Computed values

HSE06 hybrid DFT run on zinc oxide, Cu_Zn–v_Zn complex, charge -1, spin 1, about Cs symmetry, nucleus: Cu with 4 O at 1.82 to 1.93 Å, part of the defect and with the most spin (remark: transition-metal guests' couplings missed their lab check; much of the isotropic part may be the PAW potential's error; the orbital term is left out, and may be large) finished: principal value of A(⁶³Cu) closest to zero = -172 MHz, intermediate-magnitude principal value of the ⁶³Cu hyperfine tensor = -230 MHz, largest-magnitude principal ⁶³Cu HFCC = -305 MHz, A_iso^core(⁶³Cu) = -147 MHz
HSE06 hybrid DFT run on alpha-alumina [R-3c, #167], Cu_i, charge +2, spin 1/2, about Ci symmetry, nucleus: Cu with 6 O at 1.93 to 2.06 Å and 2 Al at 2.25 Å, part of the defect and with the most spin (remark: transition-metal guests' couplings missed their lab check; much of the isotropic part may be the PAW potential's error; the orbital term is left out, and may be large) finished: principal value of A(⁶³Cu) closest to zero = 32.8 MHz, intermediate-magnitude principal value of the ⁶³Cu hyperfine tensor = -42.9 MHz, largest-magnitude principal ⁶³Cu HFCC = -843 MHz, A_iso^core(⁶³Cu) = -213 MHz
HSE06 hybrid DFT run on silicon, Cu_Si, charge -2, spin 1/2, about Cs symmetry, nucleus: Cu with 4 Si at 2.27 to 2.31 Å, part of the defect, 2.31 Å from the atom with the most spin (remark: transition-metal guests' couplings missed their lab check; much of the isotropic part may be the PAW potential's error; the orbital term is left out, and may be large) finished: principal value of A(⁶³Cu) closest to zero = -77.3 MHz, intermediate-magnitude principal value of the ⁶³Cu hyperfine tensor = 91.2 MHz, largest-magnitude principal ⁶³Cu HFCC = -139 MHz, A_iso^core(⁶³Cu) = -23.8 MHz
HSE06 hybrid DFT run on monoclinic zirconia, Cu_Zr, charge +1, spin 1, about C1 symmetry, nucleus: Cu with 4 O at 1.80 to 1.84 Å, part of the defect, 1.84 Å from the atom with the most spin (remark: transition-metal guests' couplings missed their lab check; a lower, rearranged state exists) finished: principal value of A(⁶³Cu) closest to zero = -32.0 MHz, intermediate-magnitude principal value of the ⁶³Cu hyperfine tensor = -51.9 MHz, largest-magnitude principal ⁶³Cu HFCC = -64.8 MHz, A_iso^core(⁶³Cu) = -1.76 MHz
HSE06 hybrid DFT run on rutile TiO2 [P42/mnm], Cu on Ti's site, charge 0, spin 3/2, about C1 symmetry, nucleus: Cu with 6 O at 1.96 to 1.99 Å, part of the defect and with the most spin (remark: transition-metal guests' couplings missed their lab check; a lower, rearranged state exists; much of the isotropic part may be the PAW potential's error; the orbital term is left out, and may be large) finished: principal value of A(⁶³Cu) closest to zero = -187 MHz, intermediate-magnitude principal value of the ⁶³Cu hyperfine tensor = -194 MHz, largest-magnitude principal ⁶³Cu HFCC = -221 MHz, A_iso^core(⁶³Cu) = -112 MHz